DFT results

r2SCAN meta-GGA predicts that substitutional O on the As site at the Pt(001)/GaAs(001) interface (0.78×10¹⁴ per cm²) (remark: an idealized interface; this method failed its lab check on Si and Ge) has a change in n-type Schottky barrier height (doped − undoped) of -0.11 eV.

r2SCAN meta-GGA gives H interstitial at the C54-TiSi2(010)/Si(001) interface (1.35×10¹⁴ per cm²) (remark: an idealized interface; this method failed its lab check) a change in n-type Schottky barrier height (doped − undoped) of -0.04 eV.

r2SCAN meta-GGA gives TiSi(010)/Si(110) interface with Ge substituted for Si (1.59×10¹⁴ per cm²) (remark: an idealized interface; this method failed its lab check) a change in n-type Schottky barrier height (doped − undoped) of 0.00 eV.

HSE06 hybrid DFT gives NiGe(010)/Ge(001) interface with Si substituted for Ge (1.55×10¹⁴ per cm²) (remark: a coarse k-mesh; an idealized interface; the same calculation in r2SCAN failed its lab check) a change in n-type Schottky barrier height (doped − undoped) of 0.00 eV.